When the (0001) facet of Ta3C2 (space group P-3m1) is calculated with r²SCAN (remark: perhaps lowered by a distortion), the surface formation energy is 2.54 J/m^2.
We ran r²SCAN on the (210) facet of Sc7Ga(AsO4)8 (space group P-4m2) and found that its surface formation energy is 0.86 J/m^2.
When the (01-12) facet of CuAl31As31I (space group R3m) is calculated with r²SCAN, the surface formation energy is 0.81 J/m^2.
When the (11-22) facet of Nb3V2Ge3C (space group P63/mcm) is calculated with r2SCAN+rVV10, the surface formation energy is 2.28 J/m^2.
We ran r2SCAN+rVV10 on the (010) facet of ThNi3 (space group Cmcm) (without spin polarization) and found that its surface formation energy is 1.03 J/m^2.
When the (122) facet of ordered In0.5Ga0.5As (space group Pmn21) is calculated with r2SCAN+rVV10, the surface formation energy is 0.75 J/m^2.
When the (110) surface of PdAl2 (space group I4/mmm) is calculated with r²SCAN, the surface formation energy is 0.73 J/m^2.
When the (10-10) facet of AcI3 (actinium(III) iodide) (space group P-6) (differently terminated) is calculated with r2SCAN+rVV10, the surface formation energy is 0.16 J/m^2.